We ran r²SCAN on Ta_Zr (8-fold site) in Zr5Pb3Te [P6_3/mcm] (1 in 20) and found that its substitution energy is 1.65 eV.
We ran MACE-MPA-0 (machine-learned potential) on In_Mg in MgSn2 [R32] (1 in 8) and found that its substitution energy is 0.21 eV.